Simulation summary

Calculations on a surface W atom (bonded to H and 10 W; level with the adsorbate-free surface's top heavy atom) beside reacted SiH3(NiPr2) (split into C6H16NSi (on W) and H (on W)) on bare W(110) (coverage 0.88 per nm²) with PBEsol ΔSCF on r²SCAN+rVV10 geometries (remark: its lab check passed, but had no case like this; other products may be lower) yield a core-level W 4f7/2 binding energy (from the Fermi level, calibrated to one measured line) of 31.18 eV and a core-level W 4f7/2 binding-energy shift (relative to the substrate's own line) of -0.21 eV.